Compound	Method	Remark	Work of cleaving the perfect crystal on the boundary's planes [J/m²]
(30-35) twin in TaN (WC prototype)	DFT-r2SCAN	not checked against measurements	6.87